* WS2, recoiling S atom, 2H polytype, bonded to 3 W, 150-atom cell at 0 K, at r2SCAN+rVV10's lattice, kicked along [0.8 -1 0.2 -0.14], 60° from pointing at a bonded neighbour, on a line that passes 1.4 Å from the S atom 2.8 Å ahead, one trajectory after a recoil of 14.3 eV: RPBE on r2SCAN geometries (remark: not checked against measurements) highest potential energy of any trajectory frame, referenced to the ideal crystal 11.08 eV
* boron nitride (BN) (#216), PKA on the B sublattice, PKA coordinated by 4 N, 184-atom supercell, 0 K, recoil direction [-1 0.15 0.55], 46° from the direction to a bonded neighbor, impact parameter 0.7 Å with the N atom 2.9 Å ahead, single trajectory, PKA energy 97.2 eV: r2SCAN molecular dynamics ΔE_pot at 258.46 fs (relative to the pristine crystal) 31.97 eV
* HfO2, recoiling O atom, monoclinic baddeleyite structure, axes a < b < c, β = 99°, bonded to 3 Hf, 192-atom cell at 0 K, kicked about 3° off [-100], 59° from pointing at a bonded neighbour, on a line that passes 1.0 Å from the Hf atom 3.4 Å ahead, one trajectory after a recoil of 42.8 eV: HSE06 on r2SCAN geometries (remark: not checked against measurements; the pseudopotentials are a few % off in the closest collision) highest potential energy of any trajectory frame, referenced to the ideal crystal 34.03 eV